{"formula": "PtSi", "sg": "Pnma", "case": "O at a vacancy of Pt near Pt on Si's site", "xc": "r2SCAN", "remark": "not checked against measurements; the crystal distorts easily, so it may depend on the cell; may not be converged with the cell's size; may depend on the cell's size", "formation energy relative to that of off-center O on Si's site [eV]": -0.82}